DFT results

[HSE06] Ba2Sr4ZrO8 (I4/mmm): computed Eg = 4.42 eV
[DD-RSH-CAM] Sr8N4Se (F-43m): computed Eg = 1.14 eV
[PBEsol+D3(BJ)+SOC] wurtzite CdS (P63mc), +1% biaxial strain in the (11-20) plane: computed Eg = 0.93 eV; vs observed: unstrained CdS (P63mc): band gap = 2.4 eV (295 K)
[r2SCAN+D3(BJ)-ATM] KRb3BeP2 (R3m): computed Eg = 1.46 eV
[GW (G0W0 from HSE06)] KInC2O6 (R-3), (0001)-plane biaxial strain: -0.8%: computed Eg = 7.06 eV
[HSE06] intermetallic Mg2AuIn (Cmmm): computed Eg = 0.00 eV
[PBEsol] intermetallic MnRh2Al3 (P4/mmm), (001)-plane biaxial strain: -0.75%: computed Eg = 0.00 eV
[r2SCAN] rubidium lithium thorium oxide Rb2Li2ThO4 (C2/m): computed Eg = 4.28 eV
[B1WC] ordered Cd0.75Hg0.25Se (P-43m): computed Eg = 0.97 eV
[optB88-vdW+U] tantalum vanadium molybdenum oxide TaV2MoO6 (R3), at p = 5 GPa (remark: doubtful): computed Eg = 1.24 eV
[r2SCAN] MgZnO2 (P-6m2): computed Eg = 1.79 eV; vs observed: Mg0.5Zn0.5O (alloy): band gap = 4.5 eV (film)
[r2SCAN+D3(BJ)] Na3SeF (Pm-3m): computed Eg = 3.07 eV
[GW (G0W0 from r2SCAN)] intermetallic SrMg2Bi2 (I4/mmm), (001)-plane biaxial strain: -2%: computed Eg = 0.68 eV
[revPBE0] InAlB2N4 (Pm), -1.5% [001] uniaxial strain: computed Eg = 4.38 eV
[HSE06] ordered K2Se0.5Te0.5 (R-3m): computed Eg = 2.78 eV
[DD-r2SCANH] Ba4ZnO5 (I4): computed Eg = 4.75 eV